Simulation summary

We ran DFT (PBEsol) on the (11-20) surface of In2NP (space group P3m1) (5.7 Å film) and found that its ionization potential is 5.22 eV.

We ran DFT (PBEsol) on the neutral S vacancy in tetragonal ordered CdS0.5Se0.5 (space group P-4m2) ((001)-oriented, in-plane biaxial strain of +3%, supercell size 32 atoms) and found that its mean outward shift of the defect site's first shell of neighbours is -0.219 Å and its largest shift of a host atom is 0.681 Å.

We ran HSE06@PBE on the (11-20) surface of Al2PSb (space group P3m1) (18.4 Å film) and found that its computed band gap is 1.29 eV.

When a neutral Nb-on-vanadium antisite in tetragonal NbO4V (space group I41md) (36 atoms/cell) is calculated with DFT (r2SCAN), the mean outward shift of the defect site's first shell of neighbours is -0.025 Å and the largest shift of a host atom is 0.169 Å.

We ran DFT (PBEsol) on monoclinic CoCuNi4 (space group Cm) and found that its density of states within about 0.4 eV of the Fermi level is 1.347 states/eV per atom, its spin polarisation near the Fermi level is -68.38 % and its largest spin moment on one atom is 1.808 μB.

We ran DFT (PBEsol) on orthorhombic AsCa3N and found that its computed band gap is 0.83 eV.

Experiment gives undoped N4Si3 (amorphous) a band gap of 5.0 eV (stoichiometric). We ran LAK on a C-on-N substitution (site 1 of 2) in beta-N4Si3 (1 of 16 replaced) and found that its computed widest gap near the Fermi level is 2.530 eV and its computed gap between filled and empty levels is 1.528 eV.

We ran DFT (PBEsol) on B2 TiZn (space group Pm-3m) and found that its formation energy is -0.21 eV/atom.